Computed values

Formula; Space group; System; Method; Calculated band gap [eV]
pyrochlore Sc2Si2O7; Fd-3m; at a pressure of 2 GPa; HSE; 5.73
tetragonal BaRu2C2; I4/mmm; using the BaFe2C2 cell parameters; AM05; 0.00
perovskite GdScO3; -; uniaxial strain ε = +3% along [100]; PBEsol+SOC; 3.03
V5MoNi2; P-4m2; -; OFR2; 0.00